First-principles data

Compound; Space group; Functional; Remark; Mixing energy relative to Nb3Te and Nb3S in the Pm-3n structure [meV per atom]
ordered Nb3Te0.5S0.5; Pm-3, no. 200; DFT (PBEsol); doubtful: the cell and its end members may not have kept one structure; 45.19